Calculations on Ca1 Cu2 Ge1 Se4 in I-42m with PET-OMat-S (machine-learned potential) yield a bulk modulus B0 of 47 GPa. With MACE-MPA-0 (machine-learned potential), we obtain for Al1 B2 In1 N4 in I-42m a bulk modulus B0 of 225 GPa. Calculations on Ca1 Ga2 Ge1 O6 in R-3 with MACE-MPA-0 (machine-learned potential) yield a bulk modulus B0 of 106 GPa. Calculations on Al1 Mn1 Nb1 Rh1 in F-43m with MACE-MPA-0 (machine-learned potential) yield a bulk modulus B0 of 175 GPa. Calculations on Ir1 Ni5 in C2/m with PET-OMat-S (machine-learned potential) yield a bulk modulus B0 of 215 GPa. With DFT (PBEsol), we obtain for Cd1 Ni2 Sc1 in Fm-3m a bulk modulus B0 of 131 GPa. Calculations on Ba2 Cd1 O6 Se1 in Fm-3m with DFT (PBEsol) yield a bulk modulus B0 of 128 GPa. With MACE-MPA-0 (machine-learned potential), we obtain for Cs2 F6 Fe1 Na1 in Fm-3m a bulk modulus B0 of 37 GPa. With DFT (PBEsol), we obtain for Ca1 Fe4 Ge4 La1 in P4/mmm a bulk modulus B0 of 114 GPa. Calculations on Pb3 S6 Sn2 Zn1 in C2/m with DFT (PBEsol) yield a bulk modulus B0 of 49 GPa. With SevenNet-0 (machine-learned potential), we obtain for Li3 Mg1 Pd18 V2 in I4mm a bulk modulus B0 of 130 GPa. Calculations on Cs2TlCrF6 in Fm-3m with HSEsol yield a bulk modulus B0 of 41 GPa. Calculations on Ba6 Ni1 Zn1 in P-31c with DFT (PBEsol) yield a bulk modulus B0 of 12 GPa. With PET-OMat-S (machine-learned potential), we obtain for Sc4Ge2N in I4/mmm a bulk modulus B0 of 95 GPa. Calculations on silicon carbide in P3m1 with DFT (PBEsol) yield a bulk modulus B0 of 210 GPa. Experiment gives SiC (phase not stated) a bulk modulus of 224 GPa. Calculations on Cr1 N4 Nb1 V2 in C2/m with MACE-MPA-0 (machine-learned potential) yield a bulk modulus B0 of 161 GPa. Calculations on La3RuGa2Zn3 in P-62m with PET-OMat-S (machine-learned potential) yield a bulk modulus B0 of 53 GPa. With MACE-MPA-0 (machine-learned potential), we obtain for Cr1 Mo3 V8 in C2/m a bulk modulus B0 of 223 GPa. Calculations on Mn1 Ni12 Pd3 in P4/mmm with PET-OMat-S (machine-learned potential) yield a bulk modulus B0 of 183 GPa. With r2SCAN meta-GGA, we obtain for Co7 Mo1 in P-6m2 (remark: doubtful) a bulk modulus B0 of 206 GPa. Calculations on Co1 Ni5 in Cmmm with MACE-MPA-0 (machine-learned potential) yield a bulk modulus B0 of 218 GPa. With r2SCAN meta-GGA, we obtain for Ni8 Sn3 in C2/m a bulk modulus B0 of 177 GPa. With PET-OMat-S (machine-learned potential), we obtain for As2 Ce1 Ru2 in I4/mmm a bulk modulus B0 of 105 GPa. Calculations on Cu1 Mg1 Sb4 Sn2 in I-4 with PET-OMAD-S (machine-learned potential) yield a bulk modulus B0 of 44 GPa.